With HSE, we obtain for a Ge DB backed by three Ge atoms near the Ge(111)/GeO2 interface (in the germanium, 1.0 Å away from interface 1) (remark: one site in one model; this method failed its lab check on Si and SiC) an effective correlation energy U (charge 0) of 0.36 eV.